* In6P5Sb in Cm, +0.5% uniaxial strain along [100]: GFN1-xTB (tight binding) energy relative to the unstrained cell 0.098 meV/atom, uniaxial stress, positive in tension 0.226 GPa
* orthorhombic Ti4GaAl3 in Pmmm, No. 47, biaxially strained by +0.5% in the (010) plane: DFT-LDA (remark: doubtful: it includes the strain energy of another functional's geometry) energy relative to the unstrained cell 5.451 meV/atom
* W4S3Se5 in P3m1, -1% biaxial strain in the (0001) plane: PET-MAD-S 1.6+D3(BJ) (machine-learned potential) energy relative to the unstrained cell 3.179 meV/atom, mean in-plane stress, positive in tension -2.646 GPa
* monoclinic Hf2ZrTiO8 in Pm, No. 6, +0.8% axial strain in the [010] direction: PET-MAD-S 1.6 (machine-learned potential) energy relative to the unstrained cell 0.446 meV/atom, uniaxial stress, positive in tension 1.603 GPa
* A-type Y2O3 in P-3m1, +1% biaxial strain in the (11-20) plane: GGA-PBEsol energy relative to the unstrained cell 1.509 meV/atom, mean in-plane stress, positive in tension 1.972 GPa
* tetragonal CdHgZn2Te4 in I-4, No. 82, +1.5% axial strain in the [110] direction: PET-OMat-S (machine-learned potential) energy relative to the unstrained cell 1.143 meV/atom, uniaxial stress, positive in tension 0.731 GPa
* cubic Si5Ge3 in P-43m, No. 215, biaxially strained by -1% in the (110) plane: Tersoff (force field) energy relative to the unstrained cell 2.647 meV/atom, mean in-plane stress, positive in tension -2.028 GPa
* cubic LuRu3C in Pm-3m, No. 221, biaxially strained by -2.4% in the (110) plane: SevenNet-0 (machine-learned potential) energy relative to the unstrained cell 13.54 meV/atom, mean in-plane stress, positive in tension -6.660 GPa